| formula | space group | method | average interband dielectric loss factor ε″ over the 800–2500 nm band |
|---|---|---|---|
| monoclinic TaW$_{8}$Mo$_{3}$ | C2/m | r2SCAN meta-GGA | 27 |